Simulation summary

Crystal & Symmetry & System & Method & Result \\
\hline
Si2Ta & I4/mmm, #139 & (110) facet & r2SCAN & surface energy σ 2.26 J/m² \\
Fe5Ga3 & Fmm2 & - & r2SCAN & maximum local magnetic moment 2.78 μ_B; magnetization 1.49 T; magnitude of the spin polarisation of the Fermi-level density of states 31 %; energy gain of the FM state over the most stable alternative spin configuration 26 meV per magnetic atom \\
Cd2Mg2Se3Te & C2, #5 & shells: Se 4p Te 5p & PBEsol-1/2 on Se 4p and Te 5p & PBEsol-1/2 band gap with Se 4p and Te 5p corrected 2.9 eV \\
Mg6Cu16Si7-type Ge7Ni16Zr6 & - & - & r2SCAN & ΔHf -0.60 eV per atom \\
CuO8TbW2 & P-1, #2 & - & r2SCAN & G 48 GPa; elastic modulus 127 GPa \\
Nb3V & Fm-3m & (111) surface & r2SCAN & surface energy σ 2.55 J/m² \\
BaGe2P2 & P42mc, #105 & (100) facet & r2SCAN & surface energy σ 0.69 J/m² \\
GaMn2Zn & P4/mmm, #123 & - & r2SCAN & net magnetization 0.00 μ_B/atom \\